[DFT-r2SCAN] a-InGaO (In:Ga = 1:2), O atom (bonded to 1 In and 2 Ga; 2.84 Å from the defect) at interstitial H (charge -1; as H on metal; nearest metals In at 1.7 Å, In at 2.3 Å, Ga at 3.0 Å, In at 3.1 Å and Ga at 3.1 Å) (remark: such values missed their lab check; a learned potential made the glass; usually not the lowest form at this charge): ¹⁷O QCC (C_Q) = 5.16 MHz, ηQ = 0.45
[HSE06 on r2SCAN geometries] amorphous phase of In-Ga-Zn-O with 2:3:1 cation stoichiometry, O atom (bonded to 1 In and 2 Ga; to 2 In and 2 Ga without the defect; 2.29 Å from the defect) at an O vacancy holding one H (charge +1; as H on metal; the missing O was bonded to 2 In and 2 Ga; nearest metals Ga at 1.9 Å, Ga at 2.4 Å, In at 2.4 Å, In at 2.8 Å and In at 3.4 Å) (remark: such values missed their lab check; a learned potential made the glass): ¹⁷O QCC (C_Q) = 5.87 MHz